Compound  Symmetry  Method  ΔEf [eV per atom]
triclinic La2TaNbO2N4  P1, triclinic  DFT-r2SCAN  -2.2
triclinic Tl2PdAs2Se5  P-1, triclinic  r2SCAN+rVV10  -0.3
Bi3Mg2Ta3O14  P1  DFT-r2SCAN  -2.5
triclinic MgAl3NOF12  P1, triclinic  r2SCAN+rVV10  -3.3
rhombohedral Mg3Al3B10O  R3m, rhombohedral  DFT-r2SCAN  -0.5
orthorhombic SrRh2O4  Pnma, orthorhombic  DFT-r2SCAN  -1.6
triclinic Cd2In4Bi  P-1, triclinic  DFT-r2SCAN  0.0
AlVO4  Cmcm  DFT-r2SCAN  -2.9
orthorhombic SrWO2N  Pmma, orthorhombic  DFT-r2SCAN  -2.2
trigonal ScNb2CN2  P-3m1, trigonal  DFT-r2SCAN  -1.4
tetragonal ScNiAl2  P4/mmm, tetragonal  DFT-r2SCAN  -0.6
orthorhombic Bi6Ti3O14Te  Pnc2, orthorhombic  DFT-r2SCAN  -2.0
orthorhombic Tl2LaBr5  Pnma, orthorhombic  r2SCAN+rVV10  -1.7
ZnPtTeO6  P42nm  DFT-HSE06  -0.9
orthorhombic SrMnVO5  Pbam, orthorhombic  DFT-r2SCAN  -2.7
monoclinic GeSeS  Cc, monoclinic  DFT-r2SCAN  -0.3